First-principles data

FeTi<sub>2</sub>Si<sub>2</sub> [C2/m, no. 12] by mBEEF (remark: doubtful: it includes the strain energy of another functional's geometry) => heat of formation -0.64 eV/atom